DFT results

With r²SCAN on r²SCAN+rVV10 geometries, we obtain for one N2 molecule in amorphous CaMgSi2O6 (at one cell's bottleneck, in a ring of 1 Ca, 1 Mg, 3 Si and 5 O atoms, centred 1.49 Å from the nearest atom of the undisturbed glass, closest contact N to O 2.34 Å) (remark: not checked against measurements; a learned potential made the glass; bonds of the glass change; a lower path may be missing) a barrier to permeation (highest point of the easiest path through the glass, relative to the free gas) of 3.59 eV and a barrier to diffusion (highest point of the easiest path through the glass, relative to the lowest site) of 2.72 eV. Calculations on one Kr atom in amorphous ZrSiO4 (at one cell's bottleneck, in a ring of 2 Zr, 4 Si and 6 O atoms, centred 1.66 Å from the nearest atom of the undisturbed glass, closest contact Kr to O 2.57 Å) with PBE0-D3(BJ) on r²SCAN+rVV10 geometries (remark: not checked against measurements; a learned potential made the glass; bonds of the glass change) yield a barrier to permeation (highest point of the easiest path through the glass, relative to the free gas) of 4.45 eV and a barrier to diffusion (highest point of the easiest path through the glass, relative to the lowest site) of 3.67 eV. Calculations on one N2 molecule in vitreous GeO2 (at one cell's bottleneck, in a ring of 7 Ge and 7 O atoms, centred 2.38 Å from the nearest atom of the undisturbed glass, closest contact N to O 2.70 Å) with r²SCAN on r²SCAN+rVV10 geometries (remark: not checked against measurements; a learned potential made the glass) yield a barrier to permeation (highest point of the easiest path through the glass, relative to the free gas) of 0.69 eV and a barrier to diffusion (highest point of the easiest path through the glass, relative to the lowest site) of 0.76 eV. Calculations on one Cl2 molecule in vitreous GeS2 with r²SCAN+rVV10 (remark: not checked against measurements; a learned potential made the glass; for the intact gas, which may also react with the glass; in some cells the gas reacts beyond the saddle, or the barrier is only a lower bound for its path, or one of the path's saddles is unconfirmed, so the barrier may be too low) yield a barrier to permeation (highest point of the easiest path through the glass, relative to the free gas, median over 5 cells) of 0.59 eV, a barrier to permeation with zero-point energy (highest point of the easiest path through the glass, relative to the free gas, median over 5 cells) of 0.62 eV, a barrier to diffusion (highest point of the easiest path through the glass, relative to the lowest site, median over 5 cells) of 1.33 eV and a barrier to diffusion with zero-point energy (highest point of the easiest path through the glass, relative to the lowest site, median over 5 cells) of 1.33 eV.